DFT results

Q: What does MS1 give for trigonal Ba3As2O2Se6 (P-3m1, no. 164)?
A: The ΔHf is -1.41 eV atom⁻¹.

Task: estimate the DFT (PBEsol) result for Hf replacing La in hexagonal LaPtAs (P-6m2, no. 187) (1 in 12).
Answer: near-Fermi-level density of states (DOS, window half-width ≈ 0.4 eV) 0.427 states/eV per atom

Q: What does HSE06 hybrid DFT give for Zn substituting for Ge in SrCo2GeP (I4mm) (1 in 5)?
A: The near-Fermi-level density of states (DOS, window half-width ≈ 0.4 eV) is 0.256 states/eV per atom.

Task: estimate the r2SCAN meta-GGA result for a neutral Ni-on-Pt antisite (next to 12 Ni) in monoclinic MnPt3Ni8 (P2/m, no. 10) (24-atom cell).
Answer: near-Fermi-level density of states (DOS, window half-width ≈ 0.4 eV) 0.970 states/eV per atom, spin polarisation near the Fermi level -62.26 %, net magnetic moment of the simulation cell (spin only) 22.71 Bohr magnetons and largest atomic spin magnetic moment 3.829 Bohr magnetons

Q: What does r2SCAN+rVV10 give for Fe substituting for V (site 1 of 3) in HfV3O8 (Pmmm) (1 in 9)?
A: The near-Fermi-level density of states (DOS, window half-width ≈ 0.4 eV) is 0.284 states/eV per atom, the spin polarisation near the Fermi level is 89.77 %, the net magnetic moment of the simulation cell (spin only) is 12 Bohr magnetons and the largest atomic spin magnetic moment is 3.983 Bohr magnetons.

Task: estimate the r2SCAN+D3(BJ) result for Ge substituting for As in AuAsS4 (P-1) (16.7% Ge).
Answer: lattice parameter a 5.689 Å, b-axis length 7.101 Å, c-axis lattice parameter 8.110 Å, average distance from the impurity site to the 4 nearest atoms 2.217 Å and relative change in volume per atom -1.832 %

Task: estimate the PET-OMat-S (machine-learned potential) result for rhombohedral KHoS2 (R-3m, no. 166) (remark: not the ground state).
Answer: ΔHf -1.90 eV atom⁻¹

Q: What does HSE03 give for the (110) surface of YHf4Ru5 (P4/mmm) (6.9 Å film)?
A: The near-Fermi-level density of states (DOS, window half-width ≈ 0.2 eV) is 0.669 states/eV per atom.

Q: What does r2SCAN meta-GGA give for tetragonal Sc2RuCo (P4/mmm, no. 123)?
A: The ΔHf is -0.43 eV atom⁻¹.

Task: estimate the SOGGA11 result for Mg2Ge (P4/nmm).
Answer: near-Fermi-level density of states (DOS, window half-width ≈ 0.4 eV) 0.235 states/eV per atom

Q: What does HSE06 hybrid DFT give for orthorhombic MgCu3O4 (Cmmm, no. 65) (remark: doubtful)?
A: The theoretical band gap is 0.72 eV.

Q: What does DFT (PBEsol) give for the orthorhombic GdPd2Si (001) surface (Pnma, no. 62) (8.3 Å film)?
A: The magnetization M is 1.76 μB per atom.

Q: What does r2SCAN meta-GGA give for the (100) surface of stishovite (SiO2) (4.2 Å film)?
A: The average distance from each atom to its closest neighbor is 1.688 Å, the slab thickness between the outermost nuclei is 3.836 Å and the smallest interatomic separation is 1.682 Å.

Task: estimate the DFT (PBEsol) result for the rhombohedral Cs3K2AuAs2 (11-20) surface (R-3m, no. 166) (8.9 Å film).
Answer: surface formation energy 0.33 J/m²

Q: What does OFR2 give for orthorhombic Cs2AgAuCl2F4 (Fmmm, no. 69)?
A: The average electron effective mass is 0.53 m₀.

Task: estimate the optB86b-vdW result for the rhombohedral FrLuSe2 (11-20) surface (R-3m, no. 166) (10.3 Å film) (remark: doubtful: it includes the strain energy of another functional's geometry).
Answer: surface formation energy 0.60 J/m²

Task: estimate the r2SCAN+SOC result for the tetragonal Sc3Pt2In (101) surface (P4/mmm, no. 123) (6.3 Å film) (remark: doubtful).
Answer: near-Fermi-level density of states (DOS, window half-width ≈ 0.2 eV) 0.889 states/eV per atom

Q: What does r2SCAN meta-GGA give for orthorhombic WAu2 (Cmcm, no. 63)?
A: The mean atomic volume is 16.7 Å³/atom.

Task: estimate the DFT (PBEsol) result for the trigonal BaLaNi2As2 (11-20) surface (P-3m1, no. 164) (4.1 Å film).
Answer: near-Fermi-level density of states (DOS, window half-width ≈ 0.2 eV) 0.977 states/eV per atom

Q: What does MACE-MPA-0 (machine-learned potential) give for tetragonal Ta2Nb2CrN5 (I4mm, no. 107) (remark: not the ground state; without LO-TO splitting)?
A: The top zone-centre optical mode is 545 cm^-1.

Task: estimate the DFT (PBEsol) result for rhombohedral Ba6Ni5O15 (R32, no. 155).
Answer: ΔHf -1.84 eV atom⁻¹

Q: What does r2SCAN meta-GGA give for tetragonal BaIr2Sn2 (I4/mmm, no. 139)?
A: The lattice parameter a is 4.479 Å and the c-axis lattice parameter is 12.01 Å.

Task: estimate the HSE06 hybrid DFT result for the monoclinic BeHg5Te6 (010) surface (Cm, no. 8) (20.2 Å film).
Answer: electron affinity χ 4.30 eV

Task: estimate the MACE-MPA-0 (machine-learned potential) result for Ga replacing Zn in rhombohedral Co3ZnC (R-3m, no. 166) (1 in 7).
Answer: energy of substitution -0.54 eV